Computed values

| Formula | Case | Theory | Remark | Core-level Pd 3d5/2 binding energy (from the Fermi level, calibrated to one measured line) [eV] | Core-level Pd 3d5/2 binding-energy shift (relative to the substrate's own line) [eV] |
|---|---|---|---|---|---|
| bare Pd(111) | surface Pd atom (bonded to 9 Pd, and to 2 C of the adsorbate; 0.1 Å above the adsorbate-free surface's top heavy atom; one of 2 alike) beside intact adsorbed pyridine, coverage 0.95 per nm² | PBEsol ΔSCF on r2SCAN+rVV10 geometries | its lab check passed, but had no case like this | 335.64 | 0.56 |